LaTe₃ (Cmcm, orthorhombic)
functional: optB86b-vdW
net magnetic moment: 0.00 μB/atom

CuHg2BS4 (I-4)
functional: AFQMC on cohesion (against r2SCAN)
correction by AFQMC to the cohesive energy: 0.01 eV per atom